DFT results

Hg$_{3}$Cd$_{5}$S$_{8}$ [P3m1], -3% biaxial strain in the (0001) plane, other dimensions held by PET-MAD-S 1.6+D3(BJ) (machine-learned potential) => strain-induced change in total energy 20.12 meV atom⁻¹, average of the two in-plane principal stresses (tension taken as positive) -4.485 GPa
Ba$_{4}$Se$_{3}$Te [I4/mmm], +1% uniaxial strain along [110] by r2SCAN => strain-induced change in total energy 0.538 meV atom⁻¹, uniaxial stress σ (positive in tension) 0.447 GPa
CoTa$_{4}$Si [I422], +0.8% uniaxial strain along [110] by PET-OMat-S (machine-learned potential) => strain-induced change in total energy 0.754 meV atom⁻¹, uniaxial stress σ (positive in tension) 1.900 GPa
CrRbF$_{6}$ [R$\bar{3}$], -3.6% biaxial strain in the (0001) plane, other dimensions held by MACE-MPA-0 (machine-learned potential) (remark: doubtful) => strain-induced change in total energy 7.891 meV atom⁻¹, average of the two in-plane principal stresses (tension taken as positive) -1.771 GPa